Calculated properties

Q: What does r²SCAN+rVV10 give for bilayer TaNi2Se3 (remark: this method failed a lab check: work of separation)?
A: The work of separation is 0.346 J/m².

Q: What does r²SCAN+rVV10 give for Pm-3n V3Sb(110) on Pm-3m Ni3Ge(110), fit 2?
A: The work of separation is 5.51 J/m², the shortest distance across is 2.15 Å and the contact potential is -0.525 eV.

Q: What does r²SCAN+rVV10 give for tetragonal Ba2HfS4(001) with a cubic scandium nitride (100) overlayer?
A: The work of separation is 0.558 J/m², the shortest distance across is 2.86 Å and the interface dipole is 0.412 eV.

Task: estimate the r²SCAN+rVV10 result for cubic lead selenide (100) with an orthorhombic yttrium borate (100) overlayer.
Answer: work of separation 0.778 J/m², shortest distance across 2.54 Å and interface dipole -0.555 eV

Q: What does r²SCAN+rVV10 give for cubic zirconia(111) with a tetragonal titanium aluminide (101) overlayer (remark: this method failed a lab check: work of separation)?
A: The work of separation is 1.77 J/m².

Task: estimate the r²SCAN+rVV10 result for P42/mnm CoF2(101) on Pnma GeS(100).
Answer: work of separation 0.337 J/m², shortest distance across 2.81 Å and interface dipole 0.114 eV

Task: estimate the r²SCAN+rVV10 result for tin(100) bonded to Ti-terminated Ti2SC(0001).
Answer: work of separation 3.34 J/m², work of adhesion (at most twice the metal's surface energy) 1.19 J/m², contact angle 0 degrees and spacing 2.30 Å

Task: estimate the r²SCAN+rVV10 result for cubic lithium fluoride (100) with a rhombohedral strontium nitride bromide (0001) overlayer.
Answer: work of separation 0.138 J/m², shortest distance across 3.02 Å and interface dipole -0.214 eV